harmonic transition-state theory on optB88-vdW//rev-vdW-DF2 predicts that NHN* dissociation to N2* + H* at the (10-11) surface of ruthenium (remark: the same calculation in rev-vdW-DF2 missed its lab check on barriers) has a log10 of the forward rate constant in s⁻¹ at 200 °C of 5.7, a log10 of the forward rate constant in s⁻¹ at 300 °C of 7.0, a log10 of the forward rate constant in s⁻¹ at 400 °C of 8.0 and a log10(k_rev/s⁻¹) at 300 °C, per site at unit coverages of 3.1.
r2SCAN-D4//ωB97X-D3(BJ) predicts that the gas-phase dissociative ionization e⁻ + SiCl2(NMe2)2 → SiCl2(NMe2)⁺ + NMe2 + 2 e⁻ (remark: not checked against measurements) has a thermodynamic energy threshold E_thr at 0 K of 10.54 eV.